* orthorhombic YF3 (Pnma, no. 62): r²SCAN BTE-calculated LTC along the a axis at 300 K using r2SCAN 4.99 W m⁻¹ K⁻¹, phonon thermal conductivity along b at 300 K from r²SCAN Boltzmann transport calculations 4.96 W m⁻¹ K⁻¹, κph ∥ c (300 K, BTE, r2SCAN) 3.18 W m⁻¹ K⁻¹, phonon MFP at 50% of cumulative κL at 300 K from the Boltzmann transport equation with r2SCAN 11.5 nm, isotropic average of the lattice thermal conductivity tensor at 300 K without isotopic disorder (phonon Boltzmann equation, r2SCAN meta-GGA) 4.38 W m⁻¹ K⁻¹, 4ph share of heat-carrying phonon scattering at T = 300 K in r2SCAN 6.45 %
* Ba3In2N4 (Pnna): r²SCAN BTE-calculated LTC along the a axis at 300 K using r2SCAN 1.00 W m⁻¹ K⁻¹, phonon thermal conductivity along b at 300 K from r²SCAN Boltzmann transport calculations 1.44 W m⁻¹ K⁻¹, κph ∥ c (300 K, BTE, r2SCAN) 0.91 W m⁻¹ K⁻¹, phonon MFP at 50% of cumulative κL at 300 K from the Boltzmann transport equation with r2SCAN 3.5 nm, isotropic average of the lattice thermal conductivity tensor at 300 K without isotopic disorder (phonon Boltzmann equation, r2SCAN meta-GGA) 1.13 W m⁻¹ K⁻¹, four-phonon scattering fraction for heat-carrying modes at 300 K from the Boltzmann transport equation with r2SCAN 11.4 %
* Tl2MgSnTe4 (I-42m): r2SCAN+rVV10 BTE-calculated LTC along the a axis at 300 K using r2SCAN 0.28 W m⁻¹ K⁻¹, phonon thermal conductivity along b at 300 K from r²SCAN Boltzmann transport calculations 0.28 W m⁻¹ K⁻¹, κph ∥ c (300 K, BTE, r2SCAN) 0.57 W m⁻¹ K⁻¹, phonon MFP at 50% of cumulative κL at 300 K from the Boltzmann transport equation with r2SCAN 3.9 nm, isotropic average of the lattice thermal conductivity tensor at 300 K without isotopic disorder (phonon Boltzmann equation, r2SCAN meta-GGA) 0.38 W m⁻¹ K⁻¹, four-phonon scattering fraction for heat-carrying modes at 300 K from the Boltzmann transport equation with r2SCAN 28.6 %
* Ti2SnO6 (P-31m): r²SCAN BTE-calculated LTC along the a axis at 300 K using r2SCAN 8.29 W m⁻¹ K⁻¹, phonon thermal conductivity along b at 300 K from r²SCAN Boltzmann transport calculations 8.29 W m⁻¹ K⁻¹, κph ∥ c (300 K, BTE, r2SCAN) 7.93 W m⁻¹ K⁻¹, phonon MFP at 50% of cumulative κL at 300 K from the Boltzmann transport equation with r2SCAN 74.2 nm, isotropic average of the lattice thermal conductivity tensor at 300 K without isotopic disorder (phonon Boltzmann equation, r2SCAN meta-GGA) 8.23 W m⁻¹ K⁻¹, four-phonon scattering fraction for heat-carrying modes at 300 K from the Boltzmann transport equation with r2SCAN 12.3 %
* NaCuO (I4/mmm): r²SCAN BTE-calculated LTC along the a axis at 300 K using r2SCAN 5.21 W m⁻¹ K⁻¹, phonon thermal conductivity along b at 300 K from r²SCAN Boltzmann transport calculations 5.21 W m⁻¹ K⁻¹, κph ∥ c (300 K, BTE, r2SCAN) 5.08 W m⁻¹ K⁻¹, phonon MFP at 50% of cumulative κL at 300 K from the Boltzmann transport equation with r2SCAN 28.1 nm, isotropic average of the lattice thermal conductivity tensor at 300 K without isotopic disorder (phonon Boltzmann equation, r2SCAN meta-GGA) 5.21 W m⁻¹ K⁻¹, four-phonon scattering fraction for heat-carrying modes at 300 K from the Boltzmann transport equation with r2SCAN 10.5 %
* LiSr2AlGe2 (Ibam, no. 72): r2SCAN+rVV10 (remark: without scattering by electrons; metallic, and in good metals electrons carry most of the heat; the lattice part leaves out scattering by electrons, so may be too high) BTE-calculated LTC along the a axis at 300 K using r2SCAN 4.44 W m⁻¹ K⁻¹, phonon thermal conductivity along b at 300 K from r²SCAN Boltzmann transport calculations 3.08 W m⁻¹ K⁻¹, κph ∥ c (300 K, BTE, r2SCAN) 4.76 W m⁻¹ K⁻¹, isotropic average of the lattice thermal conductivity tensor at 300 K without isotopic disorder (phonon Boltzmann equation, r2SCAN meta-GGA) 4.27 W m⁻¹ K⁻¹, phonon thermal conductivity κph in the direction where it is highest, from the Boltzmann equation with r2SCAN at 300 K 4.76 W m⁻¹ K⁻¹
* GaGeO3 (P-31m, no. 162): r²SCAN BTE-calculated LTC along the a axis at 300 K using r2SCAN 29.98 W m⁻¹ K⁻¹, phonon thermal conductivity along b at 300 K from r²SCAN Boltzmann transport calculations 29.98 W m⁻¹ K⁻¹, κph ∥ c (300 K, BTE, r2SCAN) 20.09 W m⁻¹ K⁻¹, phonon MFP at 50% of cumulative κL at 300 K from the Boltzmann transport equation with r2SCAN 185.7 nm, isotropic average of the lattice thermal conductivity tensor at 300 K without isotopic disorder (phonon Boltzmann equation, r2SCAN meta-GGA) 27.21 W m⁻¹ K⁻¹, four-phonon scattering fraction for heat-carrying modes at 300 K from the Boltzmann transport equation with r2SCAN 3.1 %
* Sc3InS6 (R3, no. 146): r²SCAN BTE-calculated LTC along the a axis at 300 K using r2SCAN 2.75 W m⁻¹ K⁻¹, phonon thermal conductivity along b at 300 K from r²SCAN Boltzmann transport calculations 2.75 W m⁻¹ K⁻¹, κph ∥ c (300 K, BTE, r2SCAN) 3.14 W m⁻¹ K⁻¹, phonon MFP at 50% of cumulative κL at 300 K from the Boltzmann transport equation with r2SCAN 47.9 nm, isotropic average of the lattice thermal conductivity tensor at 300 K without isotopic disorder (phonon Boltzmann equation, r2SCAN meta-GGA) 2.88 W m⁻¹ K⁻¹, 4ph share of heat-carrying phonon scattering at T = 300 K in r2SCAN 5.92 %
* Cu2AlBS4 (I-4, no. 82): r²SCAN BTE-calculated LTC along the a axis at 300 K using r2SCAN 6.73 W m⁻¹ K⁻¹, phonon thermal conductivity along b at 300 K from r²SCAN Boltzmann transport calculations 6.73 W m⁻¹ K⁻¹, κph ∥ c (300 K, BTE, r2SCAN) 8.03 W m⁻¹ K⁻¹, phonon MFP at 50% of cumulative κL at 300 K from the Boltzmann transport equation with r2SCAN 180.1 nm, isotropic average of the lattice thermal conductivity tensor at 300 K without isotopic disorder (phonon Boltzmann equation, r2SCAN meta-GGA) 7.22 W m⁻¹ K⁻¹, four-phonon scattering fraction for heat-carrying modes at 300 K from the Boltzmann transport equation with r2SCAN 9.0 %
* Sr6ZrO8 (Fm-3m, no. 225): r²SCAN BTE-calculated LTC along the a axis at 300 K using r2SCAN 4.79 W m⁻¹ K⁻¹, phonon thermal conductivity along b at 300 K from r²SCAN Boltzmann transport calculations 4.79 W m⁻¹ K⁻¹, κph ∥ c (300 K, BTE, r2SCAN) 4.79 W m⁻¹ K⁻¹, phonon MFP at 50% of cumulative κL at 300 K from the Boltzmann transport equation with r2SCAN 48.2 nm, isotropic average of the lattice thermal conductivity tensor at 300 K without isotopic disorder (phonon Boltzmann equation, r2SCAN meta-GGA) 4.80 W m⁻¹ K⁻¹, four-phonon scattering fraction for heat-carrying modes at 300 K from the Boltzmann transport equation with r2SCAN 6.0 %
* Rb2ZrTe3 (P21/c, no. 14): r2SCAN+rVV10 BTE-calculated LTC along the a axis at 300 K using r2SCAN 0.35 W m⁻¹ K⁻¹, phonon thermal conductivity along b at 300 K from r²SCAN Boltzmann transport calculations 0.24 W m⁻¹ K⁻¹, κph ∥ c (300 K, BTE, r2SCAN) 0.61 W m⁻¹ K⁻¹, phonon MFP at 50% of cumulative κL at 300 K from the Boltzmann transport equation with r2SCAN 2.1 nm, isotropic average of the lattice thermal conductivity tensor at 300 K without isotopic disorder (phonon Boltzmann equation, r2SCAN meta-GGA) 0.38 W m⁻¹ K⁻¹, four-phonon scattering fraction for heat-carrying modes at 300 K from the Boltzmann transport equation with r2SCAN 13.5 %
* NaLaScSbO6 (Pc, no. 7): r²SCAN BTE-calculated LTC along the a axis at 300 K using r2SCAN 3.55 W m⁻¹ K⁻¹, phonon thermal conductivity along b at 300 K from r²SCAN Boltzmann transport calculations 3.33 W m⁻¹ K⁻¹, κph ∥ c (300 K, BTE, r2SCAN) 3.64 W m⁻¹ K⁻¹, phonon MFP at 50% of cumulative κL at 300 K from the Boltzmann transport equation with r2SCAN 46.8 nm, isotropic average of the lattice thermal conductivity tensor at 300 K without isotopic disorder (phonon Boltzmann equation, r2SCAN meta-GGA) 3.51 W m⁻¹ K⁻¹, four-phonon scattering fraction for heat-carrying modes at 300 K from the Boltzmann transport equation with r2SCAN 6.8 %